{"compound": "the reaction CCHCHCHC* + O* → CCHCHCC* + OH* on Mo(110)", "method": "rev-vdW-DF2", "remark": "not checked against measurements", "Δ_rE for separately adsorbed species [eV]": 0.72}
{"compound": "clean Ru(0001)", "system": "reaction [CH3S]* + Ru(EtCp)2 → EtCp* + [CH3S]Ru(EtCp) (Ru(EtCp)2 = bis(ethylcyclopentadienyl)ruthenium) at a full inhibitor layer of methanethiol (bound by MeSH → CH3S* + ½ H2; 6.3 per nm²), cell footprint 1.57 nm²", "method": "rev-vdW-DF2//r2SCAN+rVV10", "remark": "not checked against measurements", "ΔE_r for non-interacting reactants going to non-interacting products [eV]": 3.61}